DFT results

formula, space group, functional, remark, alloy formation enthalpy from the P42/mnm parent compounds HfO2 and SiO2 [meV per atom]
tetragonal HfSiO4, I4_1md, r²SCAN, doubtful: the cell and its end members may not have kept one structure, 181.4
HfSi3O8, Immm, DFT-LDA, doubtful: it includes the strain energy of another functional's geometry, 159.1